Simulation summary

| Crystal | Symmetry | System | Method | Remark | Result |
|---|---|---|---|---|---|
| O_i in a-Ga-Zn-O (Ga:Zn = 5:1) | - | at a site where it rests at charge 0 as a peroxide ion, with O bonded to Ga at 1.90 Å, Ga at 2.23 Å, Zn at 2.36 Å, and O bonded to Ga at 1.96 Å, Ga at 2.08 Å | HSE06 (relaxed in HSE06) | a learned potential made the glass; not checked against measurements, and a related check on crystals missed; the RPA puts such levels lower in energy; one site in one model | (0/2-) thermodynamic transition level below the conduction band edge 1.83 eV |
| V_O containing one H in amorphous In_3Ga_1Zn_1O_x | - | averaged over sites | r²SCAN | a learned potential made the glass; not checked against measurements | vacancy-filling energy per H relative to H2 gas, with charge 0 empty and +1 filled and the Fermi energy at the conduction-band minimum (negative if favorable) -0.85 eV; vacancy-filling energy per H relative to H2 gas, with charge +2 empty and +1 filled and the Fermi energy at the conduction-band minimum (negative if favorable) 0.01 eV |
| wurtzite Al0.67Sc0.33N with C on 4.17% of the anion sites and O on 4.17% of the anion sites | - | stress-free, one quasi-random Al32Sc16C2N44O2 cell, single domain | LDA | the same calculation in r2SCAN+rVV10 missed its lab check | piezoelectric coefficient d33 31.1 pm/V; piezoelectric coefficient d31 -10.8 pm/V; piezoelectric coefficient d15 -2.5 pm/V; effective d33,f of a film clamped by its substrate, along c 15.49 pm/V |
| a-In–Ga–Zn–O with cation ratio In:Ga:Zn = 5:1:3 | - | O atom (bonded to 3 In; 3.47 Å from the defect) at interstitial H (charge -1; as a hydroxyl; nearest metals Zn at 2.6 Å, In at 2.8 Å, In at 2.9 Å, In at 3.1 Å and In at 3.1 Å) | r²SCAN | such values missed their lab check; a learned potential made the glass; metals trap two of the electrons, and in HSE06 such forms are almost never as stable as charge +1; includes a lasting rearrangement of the glass | electric quadrupole coupling constant C_Q of the O-17 nucleus 4.38 MHz; asymmetry parameter of the nuclear quadrupole interaction 0.73 |
| the gas-phase reaction Sb(SiMe3)3 + H2O → Sb(SiMe3)2(OH) + SiHMe3 | - | - | ωB97M(2)//PBE0-D3(BJ) | not checked against measurements | ΔH(298 K) of reaction 61.2 kJ/mol |
| one Mo atom on free-standing graphene with a six-atom hole (one ring) whose 6 rim atoms are replaced by O | - | - | RPBE on r²SCAN+rVV10 geometries | not checked against measurements | Eb for penetration through the sheet, from the landing site 0.26 eV; ΔE‡ for passage through the sheet from the most stable site 1.96 eV |
| CH3N(CH)CH2CH(CH3)O(a) → CH3N(C)CH2CH(CH3)O(a) + H(a) on the Ni(111) facet | - | - | rev-vdW-DF2 | not checked against measurements | reaction energy at infinite separation of the adsorbed species -0.79 eV |
| bixbyite indium(III) oxide | Ia-3 | v_In center, In site in a shell of 6 O, mean radius 2.19 Å, charge states -1 and -2 with net moments of 0 μB and 1 μB respectively, the -1 state being metastable | r²SCAN | one charge is never the lowest (negative U); a lower electronic state was found; less sure for a partly filled level; such energies were too low in their lab check | vertical luminescence energy for conduction-band electron capture, initial defect charge -1 0.91 eV; vertical photoionization energy for electron emission from charge state -2 1.56 eV |
| pristine RuAl(110) | - | intact adsorbed AlCl3, adsorbate coverage of 1.00 per nm² | r²SCAN on r²SCAN+rVV10 geometries | at best metastable, as a reacted form is lower | work function with the adsorbate present 5.10 eV |
| isolated neutral Nb–Ru atom pair | - | energies in the center-of-mass system, collision at zero impact parameter, lowest state found | scalar-relativistic PBE0 | not checked against measurements | turning-point distance for a collision energy of 1 eV 1.609 Å; turning-point distance for a collision energy of 3 eV 1.564 Å; turning-point distance for a collision energy of 10 eV 1.466 Å; turning-point distance for a collision energy of 30 eV 1.317 Å; turning-point distance for a collision energy of 100 eV 1.106 Å; turning-point distance for a collision energy of 300 eV 0.902 Å |
| 4H-silicon carbide | - | Co_Si center, 4H polytype, charge -1, spin 2, on the hexagonal site of Si, about Cs symmetry, nucleus: C with 4 Si at 1.88 to 1.89 Å, 4.75 Å from the atom with the most spin, mean of 3 alike | PBEsol on HSE06 geometries | the ground state is unsure; not a gapped ground state in this method | isotropic ¹³C hyperfine coupling constant 3.37 MHz; dipolar part of the ¹³C hyperfine interaction, (A∥ − A_iso)/2 0.64 MHz; N↑ − N↓ in the atom's Voronoi cell 0.022 electrons |
| inward hopping of C at the Ir (111) facet | - | C at 1.7 at./nm², from its strongest binding site on the surface to its strongest within 2.15 Å below it | rev-vdW-DF2 | - | overall activation barrier Ea (not ZPE-corrected) 1.77 eV; shift in activation energy due to zero-point vibrations -0.02 eV; frequency factor at 300 °C 7.6e+12 s⁻¹ |
| monoclinic hafnia | P21/c | Mo_i center, charge +3, spin 1/2, about C1 symmetry, nucleus: Mo with 7 O at 2.03 to 2.29 Å and 1 Hf at 2.50 Å, part of the defect and with the most spin | PBEsol on HSE06 geometries | - | N↑ − N↓ in the atom's Voronoi cell 0.617 electrons |
| diamond-structure Si (Fd-3m) in which Te replaces 0.781% of the atoms (N_Te = 3.9×10²⁰ cm⁻³) | - | non-SOC calculation, ordered array of neutral impurities, host at its undoped r2SCAN lattice constants | TASK on r²SCAN geometries | not checked against measurements | VBM shift upon doping, with host-core alignment -0.044 eV; remaining spectral weight at the top of the valence band 99 %; Te character of the VBM 1.2 %; conduction-band shift ΔEc relative to the undoped crystal, aligned at the host cores -0.142 eV; retained spectral weight at the conduction band minimum (CBM) 77 %; tellurium character of the conduction band edge 8.3 % |
| the reaction Ni(CH2CHCH2)(Cp)* → Ni(CH2CHCH2)* + (Cp)* on Ni-terminated δ-Ni2Si(100) (axes b < a < c) | - | - | rev-vdW-DF2 | this method missed its lab check; the saddle has no imaginary mode on a rigid slab | reaction barrier measured from the adsorbed reactant 0.27 eV; Ea,app (from the gas-phase reactant) -2.98 eV |
| TiSi2 | Fddd | La migration by the vacancy mechanism, on Si's site, paired with a vacancy of Si, axes a < b < c | r²SCAN | - | QTAIM (Bader) net atomic charge of La at the saddle point 0.57 e; m_La at the TS 0.0 Bohr magnetons; relaxation volume at the saddle point 17.3 Å³; nearest lanthanum-titanium distance at the transition state 2.63 Å; nearest lanthanum-silicon distance at the transition state 2.83 Å |